Compound & Space group & Theory & ε$_{2}$^inter(3 eV) & ε$_{2}$^inter(5 eV) \\
\hline
monoclinic Sc$_{3}$Zr$_{2}$ & C2/c & r²SCAN & 13 & 5.8 \\